Simulation summary

Al2As4Ga3InP2 (P1, triclinic), P1 site ordering, fraction of unlike pairs = 36% by DFT (PBE) (remark: doubtful: it includes the strain energy of another functional's geometry) → E_f -0.4 eV per atom